unimolecular rate theory on CCSD(T)//PBE0-D3(BJ) gives gaseous AlH2(hfac) (10 Pa in 100 Pa of N2, hfac: hexafluoroacetylacetonate) (remark: the same calculation in ωB97M-V missed its lab check on main-group rates) a log10 of an upper bound on the total one-step unimolecular decomposition rate in s⁻¹ (100 °C) of -21.0, a log10 of an upper bound on the total one-step unimolecular decomposition rate in s⁻¹ (200 °C) of -13.1, a log10 of an upper bound on the total one-step unimolecular decomposition rate in s⁻¹ (300 °C) of -8.0, a log10 of an upper bound on the total one-step unimolecular decomposition rate in s⁻¹ (400 °C) of -4.3 and a temperature at which an upper bound on the total one-step unimolecular decomposition rate reaches 0.01 s⁻¹ of 485 °C.
unimolecular rate theory on ωB97M-V//PBE0-D3(BJ) predicts that gaseous RuF3 (10 Pa in 100 Pa N2) (remark: this method missed its lab check on main-group rates; spin-orbit coupling is treated only roughly) has a log10 of an upper bound on the total one-step unimolecular decomposition rate in s⁻¹ (100 °C) of -30.1, a log10 of an upper bound on the total one-step unimolecular decomposition rate in s⁻¹ (200 °C) of -21.2, a log10 of an upper bound on the total one-step unimolecular decomposition rate in s⁻¹ (300 °C) of -15.5 and a log10 of an upper bound on the total one-step unimolecular decomposition rate in s⁻¹ (400 °C) of -11.5.
unimolecular rate theory on ωB97M-V//PBE0-D3(BJ) predicts that gaseous HN(CH3)2 (10 Pa in 100 Pa N2) (remark: this method missed its lab check on main-group rates) has a log10 of an upper bound on the total one-step unimolecular decomposition rate in s⁻¹ (100 °C) of -28.7, a log10 of an upper bound on the total one-step unimolecular decomposition rate in s⁻¹ (200 °C) of -18.7, a log10 of an upper bound on the total one-step unimolecular decomposition rate in s⁻¹ (300 °C) of -12.4, a log10 of an upper bound on the total one-step unimolecular decomposition rate in s⁻¹ (400 °C) of -8.0 and a temperature at which an upper bound on the total one-step unimolecular decomposition rate reaches 0.01 s⁻¹ of 630 °C.
unimolecular rate theory on r2SCAN-D4//PBE0-D3(BJ) predicts that gaseous SiI3OCH3 (10 Pa in 100 Pa N2) (remark: the same calculation in ωB97M-V missed its lab check on main-group rates) has a log10 of an upper bound on the total one-step unimolecular decomposition rate in s⁻¹ (100 °C) of -21.3, a log10 of an upper bound on the total one-step unimolecular decomposition rate in s⁻¹ (200 °C) of -13.2, a log10 of an upper bound on the total one-step unimolecular decomposition rate in s⁻¹ (300 °C) of -7.9, a log10 of an upper bound on the total one-step unimolecular decomposition rate in s⁻¹ (400 °C) of -4.2 and a temperature at which an upper bound on the total one-step unimolecular decomposition rate reaches 0.01 s⁻¹ of 480 °C.